Within r2SCAN meta-GGA, CrMo2N6Zr3 (P3m1) (remark: not the ground state) is found to have a net magnetic moment of 0.2 μB/atom.
In the lab, unstrained Y2O3 (cubic, Ia-3) shows a band gap of 5.6 eV. Within GGA-PBEsol, C-type yttrium(III) oxide (-3% (001) biaxial strain, out-of-plane dimension fixed) is found to have a theoretical band gap of 4.3 eV.
Mo2S8SnV (P-6m2) was studied in DFT-LDA, where its density of states within about 0.4 eV of the Fermi level equals 0.290 states/eV per atom, its largest spin moment on one atom equals 0.016 μB and its spin polarisation near the Fermi level equals -9.90 %.
ordered W0.5Mo0.5Te2 (P-6m2) was studied in r²SCAN+rVV10 (remark: doubtful: it includes the strain energy of another functional's geometry), where its formation energy equals -0.2 eV/atom.